Calculated properties

Crystal & Space group & Functional & Result \\
\hline
cubic CdCsH$_{3}$ & Pm$\bar{3}$m & LAK & calculated band gap 0.00 eV \\
monoclinic SnZrMo$_{2}$S$_{8}$ & P2/m & r²SCAN+rVV10 & energy of formation -0.92 eV/atom \\